MVS gives Be8S7O (No. 44) an effective mass of electrons of 0.63 m0.
r2SCAN predicts that antimony substituting for selenium (Sb_Se) in cesium silver niobium selenide (Cs2AgNbSe4) (No. 15) (site fraction 1/16) has a total spin magnetic moment of the cell of 1 Bohr magnetons and a maximum local spin moment of 0.332 Bohr magnetons.
r2SCAN gives iridium palladium germanide (IrPdGe2) (No. 31) an average DOS within approximately ±0.2 eV of the Fermi level of 0.162 states/eV per atom.
PBEsol predicts that intermetallic MnNi2 (No. 141) has a bulk modulus of 192 GPa.
PBEsol gives lead substituting for niobium (Pb_Nb) in L12 Ru3Nb (No. 221) (site fraction 1/8) an average DOS within approximately ±0.4 eV of the Fermi level of 1.129 states/eV per atom.
r²SCAN+D3(BJ) gives a 2D form of ordered Sb2S1.5Te1.5 (No. 10) (1L) an E_vac − E_VBM of 5.04 eV.
r²SCAN+SOC predicts that the (100) facet of ordered Ba0.5Sr0.5Au2 (No. 71) (slab thickness = 4.7 Å) has a calculated E_gap of 0.00 eV.
r²SCAN+SOC gives the (100) facet of intermetallic Rh5Al (No. 65) (slab thickness = 11.3 Å) an electron work function of 4.91 eV.